Simulation summary

When Cu3TaTe4 (space group P-43m) is calculated with r2SCAN+rVV10, the mass per unit volume is 7.11 g/cm3, the energy relative to the most stable decomposition products is -72 meV/atom and the cohesive energy (E_coh) is 4.11 eV atom⁻¹.
We ran r2SCAN+rVV10 on Ag2 Ba3 Si2 Te8 (space group I4̄2d, tetragonal) and found that its mass per unit volume is 5.51 g/cm3, its energy relative to the most stable decomposition products is 24 meV/atom and its cohesive energy (E_coh) is 3.77 eV atom⁻¹.
When Ge1 Na1 Nb1 O5 (space group Cc, monoclinic) is calculated with r2SCAN+rVV10, the mass per unit volume is 4.39 g/cm3, the energy relative to the most stable decomposition products is 14 meV/atom and the cohesive energy (E_coh) is 5.71 eV atom⁻¹.
When Cd1 Mg5 S6 (space group C2/m, monoclinic) is calculated with r²SCAN, the mass per unit volume is 3.26 g/cm3, the energy relative to the most stable decomposition products is 26 meV/atom and the cohesive energy (E_coh) is 3.79 eV atom⁻¹.